Compound  Space group  Theory  Result
La₆SnGe₂Te₃  No. 12  r2SCAN+rVV10  mean energy of the filled tin 5p states measured from the Fermi level -0.79 eV; germanium 4s occupation number per atom 1.4; mean energy of the filled germanium 4s states measured from the Fermi level -7.13 eV; germanium 4p occupation number per atom 3.1; mean energy of the filled germanium 4p states measured from the Fermi level -0.84 eV; tellurium 5s occupation number per atom 1.6
AlV₃O₆  No. 5  r2SCAN+U  saturation magnetisation μ_0M_s 0.22 T
FeCu₄ZnAl₂  No. 123  r2SCAN meta-GGA  Fe 3d contribution to N(E_F) in states per eV per Fe atom 0.46; Cu 3d contribution to N(E_F) in states per eV per Cu atom 0.063; Zn 3d contribution to N(E_F) in states per eV per Zn atom 0.007; Al 3p contribution to N(E_F) in states per eV per Al atom 0.26
PtZnIn  P-62m  r2SCAN meta-GGA  imaginary dielectric function ε_2 (interband only) at 3 eV 7.1; imaginary dielectric function ε_2 (interband only) at 5 eV 6.9
K₂U₃SnS₈  No. 160  r2SCAN+rVV10  valence-band effective DOS at 300 K 4.6e+20 cm⁻³; VB1–VB2 splitting in the spin channel of the VBM 0.00 eV; depth of the opposite-spin valence-band top below the VBM 1.13 eV
AgMn(PO₄)₂  No. 12  r2SCAN+U  V_zz at the Ag nucleus 8.66 ×10²¹ V/m²; η of the EFG at Ag 0.70; V_zz at the Mn nucleus -2.75 ×10²¹ V/m²; η of the EFG at Mn 0.50; modulus of the manganese nuclear quadrupole coupling e²Qq/h 22.0 MHz; highest pure quadrupole resonance frequency of manganese 6.31 MHz
In8Sb  I4/mmm  r2SCAN meta-GGA  mean Bader charge on indium atoms 0.06 e; mean Bader charge on antimony atoms -0.49 e
Bi5CuS8  C2  r2SCAN meta-GGA  V_zz at the Cu nucleus 1.89 ×10²¹ V/m²; η of the EFG at Cu 0.45; modulus of the copper nuclear quadrupole coupling e²Qq/h 10.1 MHz; highest pure quadrupole resonance frequency of copper 5.20 MHz
K2NiF4-type Sr₂CoO₄  -  r2SCAN meta-GGA  average cobalt spin moment with its induced spin polarisation included 2.3 μB
Ho₅In₃  No. 140  r2SCAN meta-GGA  N(E_F) 0.68 per eV per atom
NaLiNpBr₆  No. 163  r2SCAN+rVV10  mean atomic volume 29.9 Å3/atom
Ti₅AuIn₄  No. 123  r2SCAN meta-GGA  Drude plasma frequency 3.23 eV; RMS Fermi velocity 3.66 ×10⁵ m/s; λ × ρ_0 18.8 ×10⁻¹⁶ Ω m²; minimum plasma frequency 0.88 eV; ħω_p (max) 3.90 eV; electrical resistivity times electron mean free path (ρ·λ) for transport along the best axis 12.9 ×10⁻¹⁶ Ω m²